At the DFT-PBEsol level, NaLaTiSnO6 (space group No. 123) ((2,2) superlattice) shows an electron effective mass of 0.68 m_e.

According to r²SCAN+D3(BJ), ordered BeI0.5Br1.5 (space group No. 8) has an electron effective mass of 0.56 m_e.